Calculated properties

Task: estimate the r²SCAN result for CuTa (P4/nmm, tetragonal).
Answer: density of states within about 0.2 eV of the Fermi level 0.732 states/eV per atom, mean Fermi velocity 4.663 10⁵ m/s, shear modulus (Hill average) 42.91 GPa, Young's modulus (Hill average) 119.5 GPa, Poisson's ratio (Hill average) 0.393 and longitudinal speed of sound in a polycrystal 4.229 km/s

Q: What does LDA (VWN) give for rock-salt HfN (Fm-3m, cubic)?
A: The density of states within about 0.2 eV of the Fermi level is 0.308 states/eV per atom and the mean Fermi velocity is 10.81 10⁵ m/s.

Task: estimate the PBEsol result for Cd4Ni3 (R-3m, rhombohedral).
Answer: density of states within about 0.2 eV of the Fermi level 0.524 states/eV per atom

Task: estimate the PBEsol result for In2CoGeO6 (R3, rhombohedral).
Answer: density of states within about 0.2 eV of the Fermi level 0.312 states/eV per atom, spin polarisation near the Fermi level -98.47 % and largest spin moment on one atom 2.557 μB

Q: What does r2SCAN+rVV10+SOC give for Au6La2Si (P-3m1, trigonal)?
A: The density of states within about 0.2 eV of the Fermi level is 0.495 states/eV per atom.

Task: estimate the MS1 result for AlB2-type TaB2.
Answer: density of states within about 0.2 eV of the Fermi level 0.322 states/eV per atom and mean Fermi velocity 9.195 10⁵ m/s

Task: estimate the r²SCAN result for MnAg2BaS4 (I222, orthorhombic) ([001], [100] shear strain component = +1.5%).
Answer: density of states within about 0.2 eV of the Fermi level 0.352 states/eV per atom, spin polarisation near the Fermi level 77.90 % and largest spin moment on one atom 3.268 μB

Task: estimate the r²SCAN result for Ru3Cr (Pmm2, orthorhombic).
Answer: density of states within about 0.2 eV of the Fermi level 0.961 states/eV per atom and mean Fermi velocity 3.970 10⁵ m/s

Q: What does WC give for WFe3Si2 (P4/mmm) (at 3 GPa)?
A: The density of states within about 0.2 eV of the Fermi level is 0.518 states/eV per atom.

Task: estimate the r²SCAN result for SnCoSm (P4/nmm, tetragonal).
Answer: density of states within about 0.2 eV of the Fermi level 1.633 states/eV per atom, spin polarisation near the Fermi level 54.28 % and largest spin moment on one atom 5.292 μB

Q: What does LDA give for GaAlNBi (Pmn21, orthorhombic) (cell parameters taken from GaAlNSb)?
A: The density of states within about 0.2 eV of the Fermi level is 0.314 states/eV per atom.

Q: What does HSE06 give for RuTa (Cmcm, orthorhombic) (cell parameters taken from TaCu)?
A: The density of states within about 0.2 eV of the Fermi level is 0.901 states/eV per atom.

Task: estimate the PBEsol result for CeZnPO (R-3m) (+0.75% biaxial strain in the (10-10) plane).
Answer: density of states within about 0.2 eV of the Fermi level 1.375 states/eV per atom, spin polarisation near the Fermi level 93.58 %, largest spin moment on one atom 0.848 μB, energy relative to the unstrained cell 1.011 meV/atom and mean in-plane stress, positive in tension 1.429 GPa

Q: What does r²SCAN give for Al8Ir (I4/mmm, tetragonal) (under biaxial strain of -2.25% in the (110) plane, other dimensions fixed)?
A: The density of states within about 0.2 eV of the Fermi level is 0.402 states/eV per atom, the energy relative to the unstrained cell is 14.38 meV/atom and the mean in-plane stress, positive in tension is -7.223 GPa.

Task: estimate the optB88-vdW result for GaZr2B (R-3m, rhombohedral) (+0.5% equibiaxial strain in (11-20)).
Answer: density of states within about 0.2 eV of the Fermi level 0.508 states/eV per atom and mean Fermi velocity 4.304 10⁵ m/s

Q: What does PBEsol give for Ni4GeSi3 (P4mm)?
A: The density of states within about 0.2 eV of the Fermi level is 0.300 states/eV per atom, the elastic constant C11 is 316.0 GPa, the elastic constant C12 is 69.56 GPa, the elastic constant C13 is 128.6 GPa, the elastic constant C33 is 388.8 GPa and the elastic constant C44 is 114.4 GPa.

Q: What does vdW-DF-cx give for Ti2MgC (R-3m, rhombohedral) ([11-20], [0001] shear strain component = +1.8%)?
A: The density of states within about 0.2 eV of the Fermi level is 0.536 states/eV per atom and the mean Fermi velocity is 2.665 10⁵ m/s.

Q: What does HLE17 give for Al2CoNi (P4/mmm, tetragonal)?
A: The density of states within about 0.2 eV of the Fermi level is 0.310 states/eV per atom, the mean Fermi velocity is 6.751 10⁵ m/s, the spin polarisation near the Fermi level is -1.50 % and the largest spin moment on one atom is 0.955 μB.

Q: What does r2SCAN+rVV10 give for MgHfZn (P4/nmm)?
A: The density of states within about 0.2 eV of the Fermi level is 0.469 states/eV per atom.

Task: estimate the HISS result for Ga4Mn2Sc (I4/mmm, tetragonal).
Answer: density of states within about 0.2 eV of the Fermi level 0.399 states/eV per atom, spin polarisation near the Fermi level 1.59 % and largest spin moment on one atom 4.231 μB

Task: estimate the rSCAN result for C11b MoGe2 (uniaxial [110] strain of +1.6%).
Answer: density of states within about 0.2 eV of the Fermi level 0.152 states/eV per atom and mean Fermi velocity 4.075 10⁵ m/s

Q: What does r2SCAN+D4 give for Al2Au2C3 (R3m, rhombohedral) (pressurized to 1.5 GPa)?
A: The density of states within about 0.2 eV of the Fermi level is 0.387 states/eV per atom.

Q: What does vdW-DF give for Y2OsPt3Si4 (P-4m2) (+2.4% biaxial strain in the (001) plane)?
A: The density of states within about 0.2 eV of the Fermi level is 0.314 states/eV per atom.

Task: estimate the WC result for PbAg8 (I4/mmm, tetragonal) (remark: doubtful).
Answer: density of states within about 0.2 eV of the Fermi level 0.233 states/eV per atom

Task: estimate the r2SCAN+rVV10 result for Pb3Ni2O5 (Cmmm).
Answer: density of states within about 0.2 eV of the Fermi level 0.321 states/eV per atom and largest spin moment on one atom 0.337 μB

Q: What does MS1 give for CuPt5P (P4/mmm, tetragonal)?
A: The density of states within about 0.2 eV of the Fermi level is 0.757 states/eV per atom.

Task: estimate the rVV10 result for VHfSeTe3 (Pm, monoclinic) (cell parameters taken from HfNbSeTe3).
Answer: density of states within about 0.2 eV of the Fermi level 0.507 states/eV per atom, spin polarisation near the Fermi level 63.50 %, shear modulus (Hill average) 15.51 GPa, Young's modulus (Hill average) 39.30 GPa, largest spin moment on one atom 1.502 μB and Poisson's ratio (Hill average) 0.267

Q: What does AM05 give for RuNiF6 (P312, trigonal) (-3% uniaxial deformation along [1-100], cell otherwise fixed)?
A: The density of states within about 0.2 eV of the Fermi level is 0.580 states/eV per atom, the spin polarisation near the Fermi level is -98.64 % and the largest spin moment on one atom is 1.643 μB.

Task: estimate the r2SCAN+rVV10 result for ordered CuS0.5Te0.5 (I-42d, tetragonal).
Answer: density of states within about 0.2 eV of the Fermi level 0.662 states/eV per atom

Q: What does MS1 give for ErRhIn5 (P4/mmm)?
A: The density of states within about 0.2 eV of the Fermi level is 0.900 states/eV per atom, the spin polarisation near the Fermi level is -69.29 % and the largest spin moment on one atom is 2.517 μB.

Q: What does PBEsol give for HfZr2Se6 (P-3m1)?
A: The density of states within about 0.2 eV of the Fermi level is 0.343 states/eV per atom.

Q: What does optB88-vdW give for Ga3Zn3Cd2 (R32, rhombohedral) (remark: doubtful)?
A: The density of states within about 0.2 eV of the Fermi level is 0.342 states/eV per atom.